First-principles data

formula  space group  system  functional  remark  result
tetragonal NiPtCoFe  I4̄m2  (100) face, thickness t = 3.7 Å  MS-B86bl  -  work function 4.6 eV
monoclinic CdAg₂SiSe₃Te  Cm  Hg_Cd, 1-in-4 replacement  HSE  -  theoretical widest gap near the Fermi level 1.077 eV; theoretical gap between filled and empty levels 1.077 eV
Ba2Mg6Ge3  P31m  Sn substituting for Ge, 1 in 9  PBEsol+D3  -  density of states within about 0.4 eV of the Fermi level 0.391 states/eV per atom
triclinic Bi₂Rb₂O₅  P1  -  GGA-PBEsol  doubtful: the cells may differ in a second way, such as a distortion that only some of them made, so their differences needn't come from the stated change  hole mass (harmonic mean over directions) 4.552 m_e; highest zone-centre vibration of the computed cell 595.8 cm⁻¹
L12 Rh₃Ti  -  Au_Rh, 1-in-24 replacement  vdW-DF-cx  doubtful: it includes the strain energy of another functional's geometry  substitution energy 0.2 eV
tetragonal Hf₄ScN₄  I4/m  (001) face, thickness t = 9.0 Å  BLYP  -  density of states within about 0.2 eV of the Fermi level 0.430 states/eV per atom
rhombohedral ZrTl₂Br₆  R3̄  2D sheet, layer count 2  HSE  -  theoretical band gap 3.6 eV
tetragonal NiCaGe  P4/nmm  (100) face, thickness t = 6.2 Å  r²SCAN  -  surface energy 0.9 J/m²
monoclinic wolframite-type copper tungstate  -  -  AM05  not the ground state; doubtful: the smearing may have much effect on the result  net magnetic moment 0.0 μB per atom
trigonal MoW₄TaN₆  P3m1  neutral V_W (site 4 of 4), 48-atom host supercell  HSE  -  density of states within about 0.4 eV of the Fermi level 0.438 states/eV per atom
monoclinic Sn₃TiS₄Se₄  C2  P_Se (site 1 of 2), 1-in-8 replacement  r²SCAN  -  lattice constant a 12.90 Å; lattice constant b 7.564 Å; lattice constant c 7.483 Å; mean distance from the doped site to its 3 nearest neighbours 2.459 Å; change in volume per atom 1.106 %
monoclinic ZnHgSTe  P2  Bi_Te (next to 1 Hg and 3 Zn), 1-in-6 replacement  rVV10  -  substitution energy 1.3 eV